amorphous In-Zn oxide (In:Zn = 1:3), Zn atom (bonded to 4 O; to 5 O without the defect; 2.14 Å from the defect) at an O vacancy holding one H (charge -1; as H on metal; the missing O was bonded to 1 In and 3 Zn; nearest metals Zn at 1.3 Å, In at 2.0 Å, Zn at 2.1 Å, Zn at 2.3 Å and Zn at 3.1 Å) | LAK on r²SCAN geometries (remark: such values missed their lab check; a learned potential made the glass; it may ionize in a larger cell; metals trap two of the electrons, and in HSE06 such forms are almost never as stable as charge +1; the sign means little, as η is near 1) | nuclear quadrupole coupling constant C_Q of ⁶⁷Zn 9.3 MHz
amorphous Ga-Zn oxide (Ga:Zn = 1:1), Zn atom (bonded to 4 O at 1.93 to 2.06 Å), defect-free, quenched sample 6 | r²SCAN with semicore states (remark: such values missed their lab check; a learned potential made the glass) | nuclear quadrupole coupling constant C_Q of ⁶⁷Zn -17.4 MHz